Computed values

Zr$_{2}$CoGa (space group P2$_{1}$/m) by PBEsol → volume 17 Å³/atom
Na$_{2}$NiH$_{4}$ (space group I4/mmm), neutral Na-site vacancy, 35-site supercell by r²SCAN → density of states within about 0.4 eV of the Fermi level 0.138 states/eV per atom
HfIrRh$_{2}$ (space group P4/mmm), neutral Rh on the Hf site, relative to the pure elements, supercell of 32 atoms by MACE-MPA-0 (machine-learned potential) → formation energy 3.5 eV
MnGa3 (space group P42/mnm) by PBEsol → density of states within about 0.4 eV of the Fermi level 0.378 states/eV per atom, spin polarisation near the Fermi level 21.09 %, shear modulus (Hill average) 67.43 GPa, Young's modulus (Hill average) 168.2 GPa, elastic constant C11 190.1 GPa, elastic constant C12 73.14 GPa
Mo2IrRh5 (space group Amm2) by r²SCAN → density of states within about 0.4 eV of the Fermi level 0.756 states/eV per atom
KCr$_{3}$O$_{8}$ (space group P$\bar{1}$), neutral O self-interstitial, 36-site supercell by PBEsol (remark: doubtful: it relaxed to a cell whose proportions differ from the given one's by over 8%) → net spin moment of the cell 9 μB, largest spin moment on one atom 2.110 μB
MgSn$_{4}$Se$_{5}$ (space group C2/m), Ga on the Sn site (site 2 of 2), 1 out of 12 by PBEsol → substitution energy 0.4 eV
Al$_{2}$MoO$_{6}$ (space group P4$_{2}$/mnm) by r²SCAN → volume 10 Å³/atom
α-SnO, Fe on the Sn site, 1 out of 16 by vdW-DF-cx (remark: doubtful: it includes the strain energy of another functional's geometry) → substitution energy 1.4 eV
GdCu2In (space group Fm-3m), (110) surface, 9.3 Å film by r²SCAN → magnetic moment 1.9 μB/atom
Cu$_{3}$AgGe$_{2}$S$_{6}$ (space group P1) by r²SCAN → density 4.589 g/cm³, mean distance to the nearest neighbour 2.262 Å, lattice constant a 6.481 Å, lattice constant b 6.491 Å, lattice constant c 6.586 Å, mean distance from Cu to its 4 nearest neighbours 2.299 Å
P2WO8 (space group C2/m), Si substituting for P (site 2 of 2), 1 in 8 by HSE06 (remark: doubtful: it includes the strain energy of another functional's geometry) → substitution energy 0.6 eV
Y$_{2}$ScAu (space group Imm2), (010) surface, 10.2 Å thick film by r²SCAN → density of states within about 0.2 eV of the Fermi level 1.460 states/eV per atom
Sr$_{2}$SiO$_{4}$ (space group Fddd) by PBEsol → electron effective mass 0.42 m_e
Mg$_{2}$PbF$_{6}$ (space group P$\bar{3}$1m), (10$\bar{1}$1) surface, 10.3 Å thick film by HSE06 → computed band gap 6.3 eV
Sr$_{2}$PtNSb (space group P4/mmm), neutral Sb-site vacancy, 30-site supercell by PBEsol → density of states within about 0.4 eV of the Fermi level 0.297 states/eV per atom
Ge$_{5}$Si (space group P2$_{1}$/m), (010) surface, H-terminated 8.0 Å slab by r²SCAN → electron affinity 3.1 eV
Ta2W2SSe7 (space group Pm), neutral Cu interstitial, 24-atom cell by r²SCAN+rVV10 → largest shift of a host atom 0.123 Å
UCu$_{5}$ (space group F$\bar{4}$3m) by HSE06 → density of states within about 0.4 eV of the Fermi level 0.741 states/eV per atom
AlB$_{3}$PSbAs$_{2}$ (space group Cm) by optPBE-vdW → density of states within about 0.4 eV of the Fermi level 0.054 states/eV per atom
Ca3LaAu4 (space group Im-3m), neutral La-on-Au antisite, 32-atom cell by r²SCAN → density of states within about 0.4 eV of the Fermi level 0.638 states/eV per atom
MgLaCu2Si2 (space group C2/m), Ag substituting for Cu, 1 in 8 by r²SCAN → lattice constant a 7.229 Å, lattice constant b 4.173 Å, lattice constant c 7.189 Å, mean distance from the doped site to its 7 nearest neighbours 2.668 Å, change in volume per atom 1.770 %
HfZr5FeAs2 (space group Amm2) by PET-OMat-S (machine-learned potential) → bulk modulus 119 GPa
Mo$_{3}$S$_{5}$Te, I on the S site (site 3 of 5) in a sheet, 1 out of 15 by LDA (remark: doubtful: the moment doesn't fit the electron count, so bands are partly filled on this k-mesh) → computed widest gap near the Fermi level 1.074 eV, computed gap between filled and empty levels 0.000 eV